Calculated properties

[r²SCAN ΔSCF on r²SCAN+rVV10 geometries] amorphous Al2O3 surface with F at an areal density of 7.2 atoms/nm², surface Al atom (bonded to F and 3 O; 1.6 Å below the adsorbate-free surface's top heavy atom) beside intact adsorbed H2S, θ = 0.90 nm⁻² (remark: its lab check passed, but had no case like this; one small patch, and a learned potential made the glass; the surface is metastable, as it has a lower form; a bond of the surface opens): core-level Al 2p3/2 binding-energy shift (relative to the substrate's own line) = -0.14 eV, initial-state part of the Al 2p3/2 shift (relative to the substrate's own line) = -0.59 eV, final-state (screening) part of the Al 2p3/2 shift (relative to the substrate's own line) = 0.45 eV
[PBEsol ΔSCF on r²SCAN+rVV10 geometries] clean NiAl(110) surface, surface Al atom (bonded to 6 Ni and 4 Al, and to C of the adsorbate; level with the adsorbate-free surface's top heavy atom) beside reacted GaEt3 (split into C4H10Ga (on Al and Ni) and C2H5 (on Al and Ni)), θ = 1.08 nm⁻² (remark: its lab check passed, but had no case like this; its calibration, in a metal, may not carry over; other products may be lower): core-level Al 2p3/2 binding energy (from the Fermi level, calibrated to one measured line) = 72.52 eV
[LC-ωPBE-D3(BJ)/SMD//B3LYP-D4] the aqueous cleavage of the Si-N bond of SiCl(OH)2-NHSiH3 (a cluster model of nitride with leftover Cl) by water, 3 further explicit waters, in pure water, associative path (remark: this method missed its lab check; in ωB97M-V/SMD it lies below a neighboring minimum, so is no barrier from that side): Gibbs energy of the second transition state relative to the separated reactants (H transfer, 25 °C) = 48.1 kJ/mol, Gibbs energy of the third transition state relative to the separated reactants (H transfer, 25 °C) = 54.6 kJ/mol
[harmonic transition-state theory on RPBE//rev-vdW-DF2] formation of SiH3* and HBr* from SiH4* and Br* on the silicon-terminated TiSi(210) surface (indexed with b < c < a) (remark: only an estimate, as no saddle converged): log10 of the forward rate constant in s⁻¹ (200 °C, per site at unit coverages) = -0.7, log10 of the forward rate constant in s⁻¹ (300 °C, per site at unit coverages) = 1.9, log10 of the forward rate constant in s⁻¹ (400 °C, per site at unit coverages) = 3.8, log10 of the backward rate constant in s⁻¹ (300 °C, per site at unit coverages) = 11.4
[rev-vdW-DF2//r²SCAN+rVV10] H/Si0.5Ge0.5(100)-(2×1) (two H per dimer, one on each atom), SiHCl3 adsorbed, 1.22 nm² supercell (remark: not checked against measurements; one random arrangement of the alloy): molecular adsorption energy (negative if bound) = -0.31 eV
[HSE06 on r²SCAN geometries] a-InGaZnO (In:Ga:Zn = 1:1:4), Zn atom (with a share of the trapped electrons; neighbours O at 1.99, 1.99 and 2.01 Å; nearest metal Zn at 2.64 Å; 1.71 Å from the defect) at an O vacancy (charge 0; the missing O was bonded to 4 Zn; nearest metals Zn at 1.7 Å, Zn at 1.8 Å, Zn at 2.0 Å, Zn at 2.1 Å and Zn at 2.8 Å) (remark: such values missed their lab check; a learned potential made the glass): quadrupole coupling C_Q of ⁶⁷Zn = -5.3 MHz, field-gradient asymmetry η = 0.86
[r²SCAN+rVV10] EtOH adsorbed on bare Cu2O(111), molecular adsorption, coverage 0.81 nm⁻²: net Bader charge on the adsorbate = 0.05 e, vacuum level shift on adsorption = -0.66 eV
[r2SCAN meta-GGA] Al at the Σ7 (321)/[-111] symmetric tilt GB in bcc Mo, A = 0.93 nm² per solute (remark: not checked against measurements): free-surface segregation energy from a substitutional site in bulk Mo (negative if bound) (solute at its most stable site on either fracture surface) = -0.96 eV
[HSE06 hybrid DFT] InGaZnO4 (space group No. 10), Tc replacing Ga, Ga and Zn ordered in rows, charge +2, spin 1, about Cs symmetry, nucleus: Tc with 5 O at 1.78 to 2.10 Å, part of the defect and with the most spin (remark: not checked against measurements): quadrupole coupling eQVzz/h of ⁹⁹Tc = 60.4 MHz, field-gradient asymmetry η = 0.33
[PBEsol on HSE06 geometries] β-Si3N4, defect pair of O replacing N and a N monovacancy, charge -1, spin 1/2, on the N site with 3 Si at a mean 1.73 Å and the N site with 3 Si at a mean 1.74 Å, about Cs symmetry, nucleus: O with 2 Si at 1.64 to 1.65 Å, part of the defect, 2.77 Å from the atom with the most spin: isotropic ¹⁷O hyperfine coupling a = -23.0 MHz, axial ¹⁷O hyperfine coupling b (A∥ = a + 2b) = -2.11 MHz, quadrupole coupling eQVzz/h of ¹⁷O = -5.07 MHz, net spin on the atom (in its Voronoi cell) = 0.029 electrons
[PBE0-D3(BJ)] the gas-phase reaction HfCl3(NHEt) → HfCl3(NH2) + C2H4 (remark: not checked against measurements): activation enthalpy at 298 K (one step) = 303.6 kJ/mol, activation entropy at 298 K and 1 bar (one step) = 2 J/(mol K)
[B3LYP-D4/C-PCM] second transition state in the aqueous cleavage of the Si-O bond of Si(OSiH3)2(NH2)-OSiH3 (a cluster model of silicon oxynitride) by HF2⁻, 3 further explicit waters, etchant at 1 mol/L, associative path; at this point: Si-F forms: Si-O distance (bond to the leaving group) = 1.674 Å, magnitude of the imaginary frequency = 82 cm-1, Si-F distance (forming bond) = 2.559 Å, angle between the forming bond and the bond to the leaving group = 75 degrees
[r²SCAN on r²SCAN+rVV10 geometries] bare Pnma-NiSi(010) (shortest cell edge along b), surface Ni atom (bonded to 4 Si, and to Cl of the adsorbate; 0.2 Å above the adsorbate-free surface's top heavy atom) beside reacted SiMe2Cl2 (split into C2H6ClSi (on Ni and Si) and Cl (on Si)), θ = 0.89 nm⁻² (remark: the thin slab distorts; the surface is metastable, as it has a lower form; other products may be lower): Bader charge of Ni (ground state) = -0.38 e, Bader charge of Ni (with the core hole, counting its charge) = 0.00 e
[RPBE//rev-vdW-DF2] loss of one F atom from adsorbed SiH2F to the Ru(0001) surface, leaving SiH2* and F*: activation barrier from the adsorbed reactant = 1.51 eV
[HSE06 hybrid DFT] alpha-TeO2 (space group No. 92), P replacing Te, chemical potentials referenced to the elemental phases (remark: not checked against measurements): formation energy with Fermi level in mid gap = -2.71 eV, most stable charge with Fermi level in mid gap = 1 e, formation energy with Fermi level at valence band top (charge +1) = -4.81 eV, formation energy with Fermi level at valence band top (charge 0) = -2.53 eV, formation energy with Fermi level at valence band top (charge -1) = -0.17 eV
[HSE06+rVV10 on r²SCAN+rVV10 geometries] Au single atom on pristine 1T-phase ZrS2 monolayer, free-standing (remark: the same calculation in r2SCAN+rVV10 missed its lab check; may not be converged): binding energy (at its deepest site, against the free atom, positive if bound) = 1.37 eV, energy relative to the free atom (at the transition state for passing through) = 0.71 eV
[r²SCAN-D4//ωB97X-D3(BJ)] gas-phase ion-pair formation e⁻ + HfCpF2 → HfF2⁺ + Cp⁻ + e⁻ (remark: not checked against measurements): thermochemical threshold energy at 0 K = 10.22 eV
[transition-state theory on ωB97M-V//r²SCAN+rVV10] α-cristobalite SiO2(101) surface with a single-silanol density of 4.9 nm⁻², reaction O-AlMe(OiPr)* + H → O-Al(OiPr)(CH2)* + H2 (hydrogen abstraction by a radical; following O-H* + AlMe2(OiPr) → O-AlMe(OiPr)* + CH4; the grafted Al is bonded to one O and one OH of the surface), 1.63 nm² surface cell (remark: not checked against measurements): log10 of the rate of crossing the barrier in s⁻¹ (from the gas at 1 Torr, per free site, 100 °C) = 0.1, log10 of the rate of crossing the barrier in s⁻¹ (from the gas at 1 Torr, per free site, 200 °C) = 1.1, log10 of the rate of crossing the barrier in s⁻¹ (from the gas at 1 Torr, per free site, 300 °C) = 1.7, log10 of the rate of crossing the barrier in s⁻¹ (from the gas at 1 Torr, per free site, 400 °C) = 2.1
[r²SCAN on r²SCAN+rVV10 geometries] a free-standing (001) film of 2 cation layers cut from monoclinic (P21/c) HfO2, bare (remark: not checked against measurements; it may have no barrier to the lower form; only metastable): surface energy (mean of both faces) = 2.01 J/m2, energy relative to the bulk monoclinic (P21/c) phase = 1654.3 meV per cation, magnitude of the difference between its faces' vacuum levels = 0.03 eV
[r2SCAN meta-GGA] Ir (space group No. 225), Ag impurity (remark: this method missed its lab check on differences between solutes): equilibrium activation energy of diffusion by vacancies, from its most stable site = 4.02 eV
[r²SCAN-D4//ωB97X-D3(BJ)] gas-phase dissociative electron attachment e⁻ + SiMe(OSiH3) → SiMe + SiH3O⁻ (remark: not checked against measurements): thermochemical threshold energy at 0 K = 2.06 eV
[DFT (PBEsol)] P21/c monoclinic Hf0.5Zr0.5O2 with 12.5% Y and 6.25% Ge cation-site substitution and 3.12% compensating O-site vacancies, fully relaxed, single Hf13Zr13Y4Ge2O62 SQS (remark: not checked against measurements): mean optical permittivity = 4.93
[harmonic transition-state theory on rev-vdW-DF2] loss of one H atom from adsorbed HN(CH3)2 to the Rh(111) surface, leaving N(CH3)2* and H* (remark: this method missed its lab check on barriers): log10 of the forward rate constant in s⁻¹ (200 °C) = 3.3, log10 of the forward rate constant in s⁻¹ (300 °C) = 5.1, log10 of the forward rate constant in s⁻¹ (400 °C) = 6.4, log10 of the backward rate constant in s⁻¹ (300 °C, per site at unit coverages) = 5.0, log10 of the reaction probability per collision from the gas (300 °C) = -0.5
[HISS] interstitial O2 molecule in a-InZnO with In:Zn = 2:1, at a site beside a void where it rests at charge 0 as a triplet O2 molecule, with O bonded to Zn at 2.20 Å, and O bonded to Zn at 2.22 Å (remark: a learned potential made the glass; not checked against measurements, and a related check on crystals missed; one site in one model): transition level below conduction band (0/-2) = 1.31 eV